SnS2 (tin(IV) sulfide) in I-42d, Al_Sn defect, 1 in 10 by LAK => net spin magnetic moment per cell 1 μB, largest atomic spin magnetic moment 0.100 μB
Sr2CuGaO3S in P4/nmm, Sn_Ga defect, 25% Sn by v2-sregTM (remark: doubtful) => net spin magnetic moment per cell 0.288 μB, largest atomic spin magnetic moment 0.074 μB
CuCd2GaS4 in Cm, Cd_Ga (q = 0) defect, 32-atom cell by r²SCAN (remark: doubtful) => net spin magnetic moment per cell 0.119 μB, largest atomic spin magnetic moment 0.099 μB
ZnIn2SnP4 in I-42m, Ti substituting for In, 1 in 8 by LDA => net spin magnetic moment per cell 1 μB, largest atomic spin magnetic moment 0.735 μB
wolframite-type nickel molybdate in P2/c, Li_Ni defect, 12.5% Li by GGA-PBEsol (remark: not the ground state) => net spin magnetic moment per cell 13 μB, largest atomic spin magnetic moment 1.394 μB
NiO2 (nickel dioxide), F_O defect in a sheet, 1 in 24 by GGA-PBEsol => net spin magnetic moment per cell 1 μB
VCoGe in F-43m, Ge_V (q = 0) defect, 24-atom cell by GGA-PBEsol => net spin magnetic moment per cell 0.942 μB, largest atomic spin magnetic moment 0.072 μB
cubic BaFeO3 in Pm-3m, Cs substituting for Ba, 1 in 8 by HSE => net spin magnetic moment per cell 31 μB, largest atomic spin magnetic moment 3.712 μB
stannite Cu2CdSnTe4, W_Cd defect, 1 in 4 by HSE => net spin magnetic moment per cell 1.999 μB, largest atomic spin magnetic moment 1.318 μB
geikielite (magnesium metatitanate), Cu_Ti defect, 1 in 14 by AM05 => net spin magnetic moment per cell 1 μB, largest atomic spin magnetic moment 0.381 μB
ordered Mg0.875Zn0.125O in P4/mmm, Ag_Mg defect (site 4 of 4), 1 in 28 by PBEsol+SOC => net spin magnetic moment per cell 0.996 μB, largest atomic spin magnetic moment 0.386 μB, largest magnitude of the atomic orbital moment μ_L 0.003 μB
VGa2O4 in Imma, Va_O (q = 0) defect (next to 2 Ga and 2 V), 28-atom cell by HISS => net spin magnetic moment per cell 0.000 μB, largest atomic spin magnetic moment 2.362 μB
Sc2S3 (scandium sesquisulfide) in Fddd, Ru_Sc defect (site 2 of 2), 1 in 16 by GGA-PBEsol => net spin magnetic moment per cell 1 μB, largest atomic spin magnetic moment 0.607 μB
CuZnP2O7 in C2, As_O defect (site 1 of 4), 1 in 28 by r²SCAN => net spin magnetic moment per cell 3 μB, largest atomic spin magnetic moment 0.731 μB
CaAl2O4 in P21/m, Rh substituting for Ca, 1 in 4 by GGA-PBEsol => net spin magnetic moment per cell 3 μB, largest atomic spin magnetic moment 2.147 μB
Cu2WO4 in P-1, Ca substituting for Cu (site 1 of 5), 1 in 8 by r²SCAN => net spin magnetic moment per cell 1 μB